Computed values

crystal & case & functional & remark & result \\
\hline
am-SiO2 with a surface OH concentration of 4.1 per nm² & N atom (in C4H12N2Zr; bonded to 2 C and Zr; one of 2 alike) of the adsorbed product of the step O-H* + O-Zr(NMe2)3* → (O)2Zr(NMe2)2* + HNMe2 (earlier: Zr(NMe2)4 binds at O-H and loses NMe2 as HNMe2), coverage 0.69 per nm² & r2SCAN ΔSCF on r2SCAN+rVV10 geometries & its lab check passed, but had no case like this; one small patch, and a learned potential made the glass; the surface is metastable, as it has a lower form; the product may have lower forms & N 1s binding energy (referenced to the vacuum level of the adsorbate-free surface, calibrated to one measured line) 403.44 eV \\
β-Si3N4(0001) with 6.0 NH2 and 6.0 NH per nm² & N atom (in C4H13N2Si; bonded to 2 C and Si; one of 2 alike) of the adsorbed product of the step N-H* + SiH(NMe2)3 → N-SiH(NMe2)2* + HNMe2, coverage 0.67 per nm² & HSE06 ΔSCF on r2SCAN+rVV10 geometries & its lab check passed, but had no case like this; the product may have lower forms & N 1s binding energy (referenced to the vacuum level of the adsorbate-free surface, calibrated to one measured line) 402.67 eV; N 1s core-level shift with respect to the substrate line 2.23 eV \\
Ru(0001), with a quarter layer of O in hcp hollows (2×2) & N atom (in C2H6N; bonded to 2 C, and to Ru of the surface) of reacted Sn(NMe2)4 (split into C6H18N3Sn (on Ru) and C2H6N (on Ru)), coverage 0.99 per nm² & PBEsol ΔSCF on r2SCAN+rVV10 geometries & its lab check passed, but had no case like this; other products may be lower & Fermi-referenced N 1s XPS binding energy calibrated to a single measured peak 397.58 eV \\